{"formula": "amorphous oxide with a metal composition of In:Ga:Zn = 1:1:4", "case": "O atom (bonded to 1 Ga and 3 Zn; 3.53 Å from the defect) at interstitial H (charge -1; as H on metal; nearest metals Zn at 1.7 Å, Zn at 1.8 Å, Zn at 2.4 Å, Zn at 2.6 Å and Zn at 2.6 Å)", "xc": "HSE06 on r2SCAN geometries", "remark": "such values missed their lab check; a learned potential made the glass; usually not the lowest form at this charge", "¹⁷O QCC (C_Q) [MHz]": -2.57}